Computed values

Within PBE+D3, a neutral F interstitial in β-Ge3N4 [P63/m] (28-atom cell) (remark: doubtful) is found to have a total magnetization of the cell of 0.183 μB and a maximum atom-resolved spin moment of 0.098 μB.
Within PBE+D3(BJ), a Sb-for-Se substitution (Sb_Se) (site 2 of 3) in InGa₃TeSe₃ [P3m1, #156] (1 out of 12) (remark: doubtful) is found to have a total magnetization of the cell of 0.334 μB and a maximum atom-resolved spin moment of 0.079 μB.
Within r²SCAN, TiBiFeRuO₆ [R3, #146] (remark: doubtful: it includes the strain energy of another functional's geometry) is found to have a ΔEf of -1.78 eV atom⁻¹.
Hg substituting for In in InGa3Se3S [P3m1] (1 in 4) was studied in PBE+D3(BJ), where its energy of substitution equals 1.33 eV.
The (001) surface of reidite (ZrSiO₄) (10.6 Å slab) was studied in GGA-PBE, where its surface energy γ equals 0.85 J m-2.
MgZn₄O₅ [Imm2, #44] was studied in GGA-PBEsol, where its modulus of rigidity (Hill average) equals 40.26 GPa, its modulus of elasticity (Hill average) equals 110.2 GPa and its νH equals 0.369.
Within HSE06@PBE, a (101̄1)-oriented rh-In₂O₃ surface (4.6 Å slab) is found to have a conduction band minimum below the vacuum level of 4.78 eV. Measurements on In2O3 (Ia-3) find an electron affinity of 4.5 eV.
Within GGA-PBE, a (100)-oriented double perovskite LiSr₂ReO₆ surface [I4/m, #87] (11.0 Å slab) (remark: doubtful: it includes the strain energy of another functional's geometry) is found to have a surface energy γ of 1.10 J m-2.
Within GGA-PBEsol, a (001)-oriented ε-FeSi-type NiSi surface (4.5 Å slab) (remark: doubtful: it includes the strain energy of another functional's geometry) is found to have a surface energy γ of 1.22 J m-2.
Within vdW-DF-cx, an In-for-Mo substitution (In_Mo) (site 1 of 2) in MoSSe [P1̄, #2] (1 out of 8) (remark: doubtful: it includes the strain energy of another functional's geometry) is found to have an energy of substitution of 4.92 eV.
TaNbSe8I [I422] was studied in r²SCAN (remark: doubtful: it includes the strain energy of another functional's geometry), where its ΔEf equals -0.63 eV atom⁻¹.
a (100)-oriented TaRe surface [Cmmm, #65] (11.0 Å slab) was studied in GGA-PBEsol, where its DOS within ~0.2 eV of EF equals 0.828 states/eV per atom.